Computed values

At the r2SCAN+rVV10 level, Ba$_2$PbO$_4$(001) [I4/mmm]/GeSb$_2$Te$_4$(0001) [R$\bar{3}$m] shows a work per unit area to separate the interface into two free surfaces of 0.37 J/m^2, a minimum atom–atom distance between film and substrate of 2.14 Å and an interface dipole potential step ΔV of -1.44 eV.
According to r2SCAN+rVV10, Rh(111) [Fm$\bar{3}$m]/AlAs(111)A [F$\bar{4}$3m] (remark: this method failed a lab check: work of separation) has a work per unit area to separate the interface into two free surfaces of 2.87 J/m^2.